DFT results

| Compound | Space group | System | Functional | Remark | Result |
|---|---|---|---|---|---|
| unsupported 12-cation-layer slab model of the (10-10) surface of α-Al₂O₃ (corundum, R-3c) | - | indexed on a 4.8 × 4.8 × 13.0 Å cell, with 3 × (O replaced by NH) on each face per 62 Å² cell | r²SCAN+rVV10 | not checked against measurements | avg. M–NH bond length (surface NH, bound to 3 cations) 2.02 Å; average Bader charge of surface NH bonded to 3 cations -1.58 e; mean surface M–(μ_2-O) bond distance 1.76 Å; mean QTAIM charge of surface O with 2 nearest-neighbour cations -1.64 e; mean surface M–(μ_3-O) bond distance 1.86 Å; mean QTAIM charge of surface O with 3 nearest-neighbour cations -1.67 e |
| Si(NMe2)4 adsorbed on α-cristobalite SiO2(101) with 4.9 single silanols per nm² | - | coverage 0.61 per nm², intact | r²SCAN+rVV10 | - | total Bader charge summed over the adsorbate atoms, net of nuclear charge 0.11 e; ΔE_vac on adsorption -0.58 eV |
| amorphous phase of In-Ga-Zn-O with 1:1:2 cation stoichiometry | - | O atom (bonded to 2 Ga and 1 Zn; 3.37 Å from the defect) at an O vacancy (charge +2; the missing O was bonded to 2 Ga and 1 Zn; nearest metals Zn at 1.9 Å, Ga at 2.2 Å, Zn at 2.5 Å, Zn at 2.6 Å and Ga at 2.9 Å) | r²SCAN | not checked against measurements; a learned potential made the glass; includes a lasting rearrangement of the glass; without the cell's charged background, about 0.2 eV higher per unit of positive charge; with the core hole its sign may differ | ΔE_B(O 1s, initial state) with respect to the pristine-film O average 0.27 eV; change in the atom's initial-state O 1s binding energy on introducing the defect -0.24 eV |
| gaseous Ir(C5Me5) | - | name: (pentamethylcyclopentadienyl)iridium | B2GP-PLYP-D3(BJ)//ωB97X-D3(BJ) | a ground state's spin is unsure | E(singlet) − E(triplet) -0.15 eV |
| monoclinic HfO2 | P21/c | Mg on Hf's site next to N on O's site, charge +2, spin 1/2, on the O site with 3 Hf at a mean 2.08 Å, about C1 symmetry, nucleus: Hf with 7 O at 2.07 to 2.26 Å, 3.31 Å from the atom with the most spin | DD-PBE0 on HSE06 geometries | - | spin density integrated over the atom's Voronoi cell 0.009 electrons |
| interstitial O in amorphous In-Ga-Zn oxide (In:Ga:Zn = 2:1:3) | - | at a site where it rests at charge 0 as a peroxide ion, with O bonded to Zn at 1.90 Å, Zn at 2.05 Å, and O bonded to Zn at 2.08 Å, Zn at 2.12 Å, In at 2.14 Å, Fermi level at the conduction band minimum, against ½O2 | DD-PBE0 | a learned potential made the glass; not checked against measurements, and a related check on crystals missed; one site in one model | charged-state formation energy (q = 0) 0.84 eV; charged-state formation energy (q = -2) -1.81 eV |
| Si-doped InP (F-43m, 6.25% of P sites substituted, 1.2×10²¹ cm⁻³) | - | periodic array of neutral dopants, at the undoped r2SCAN+rVV10 lattice, no spin-orbit coupling | r²SCAN | not checked against measurements | free-hole-to-acceptor ratio p/N_A 1 |
| Co | P63/mmc | cleavage through a sheet of Fe on Co sites in the (0001) plane, 4.78 Fe per nm² or 1 per 4 primitive cells of the plane, neutral cell, cut between atomic planes 1.98 Å apart | PBEsol | - | unrelaxed separation energy at an opening displacement of 0.25 Å 0.400 J/m^2; unrelaxed separation energy at an opening displacement of 0.45 Å 1.048 J/m^2; unrelaxed separation energy at an opening displacement of 0.55 Å 1.406 J/m^2; unrelaxed separation energy at an opening displacement of 0.65 Å 1.765 J/m^2; unrelaxed separation energy at an opening displacement of 0.9 Å 2.597 J/m^2; unrelaxed separation energy at an opening displacement of 1.4 Å 3.816 J/m^2 |
| gas-phase reaction S(NH2)2 → S(NH2) + NH2 | - | - | r²SCAN-D4//PBE0-D3(BJ) | not checked against measurements | bond dissociation enthalpy (BDE) at 298 K 233.5 kJ mol⁻¹ |
| clean (10-10)-oriented AlN surface | - | reaction AlCl3(g) → AlCl2* + Cl* (dissociative adsorption; AlCl2 goes to the N atom and Cl to the Al atom) at two bonded surface atoms (bare Al and bare N), 1.23 nm² cell | HSE06-D3(BJ)//r²SCAN+rVV10 | not checked against measurements | precursor-state adsorption energy before reaction (negative = bound) -4.66 eV; reaction energy relative to the separated reactants -4.74 eV |
| polar orthorhombic (Pca21) ZrO2 with Sr on 3.12% of the cation sites and compensating vacancies on 1.56% of the O sites | - | (001) film at -2% biaxial strain, one quasi-random Zr31SrO63 cell, uniform polarization reversal with the polar and spacer layers swapping roles | PBEsol | the same calculation in r2SCAN+rVV10 missed its lab check; real films switch at far lower fields | intrinsic E_c from the steepest slope of the path (forward) 8.6 MV/cm; theoretical intrinsic coercivity from the steepest slope of the polarization-reversal path, backward 6.8 MV/cm |
| gaseous Nb(NtBu)F | - | name: (tert-butylimido)fluoroniobium | ωB97M-V//ωB97X-D3(BJ) | - | Nb 4d weight in the hole orbital created by vertical ionization 85 %; F 2p weight in the hole orbital created by vertical ionization 4 %; vacated-MO fraction outside the free atoms' occupied AO shells (vertical ionization) 7 %; RMS radius of the vertically ionized orbital 1.3 Å |
| ZrPd₂ | No. 139 | - | RPBE + Boltzmann transport with electron-phonon scattering | the same calculation in r2SCAN missed its lab check on Hall coefficients for a constant mean free path; the lattice has imaginary phonons at 295 K in one or more functionals; so anisotropic that a polycrystal's value can lie far from the mean | low-field ordinary Hall constant at 295 K for a field applied along the a direction (positive if hole-like) -2.47 ×10⁻¹⁰ m³/C; ordinary Hall resistivity per unit field ρ_H/B at 295 K for weak B along c (negative for electron-like conduction) 0.360 ×10⁻¹⁰ m³/C; ordinary R_H at 295 K (low-field limit, directional average, negative if electron-like) -1.52 ×10⁻¹⁰ m³/C; phonon-limited μ_H at 295 K (from directional averages) 8.9 cm2/V·s |
| amorphous SiO2 between TaN(001) electrodes with 4.0 more O per nm² | - | Si atom (bonded to 4 O at 1.61 to 1.65 Å; 5.5 Å into the amorphous SiO2 from the electrode's outer plane) in a stack | r²SCAN ΔSCF | atoms' shifts narrowly missed their lab check; one small model of the interface; the shift's zero is unsure by a few tenths of an eV; the frozen core made Si's shifts 12% too large in test molecules | Si 2p binding energy shift relative to the average in amorphous SiO₂ at 3 to 5.5 Å from the metal 0.29 eV |
| AuAl₂ (purple plague) | No. 225 | diffusion of interstitial Cl, at the highest saddle for diffusion in three dimensions, Cl next to 3 Al and 2 Au, host Al displaced off the lattice sites | r²SCAN | - | partial charge on chlorine from Bader analysis -0.94 e; V_Bader(Cl) 19.9 Å^3 |
| dissociative ionization of gas-phase AsF₃ by electron impact to give AsF₂⁺ + F + 2e⁻ | - | - | ωB97M-V//ωB97X-D3(BJ) | not checked against measurements | thermochemical threshold at 0 K 13.98 eV |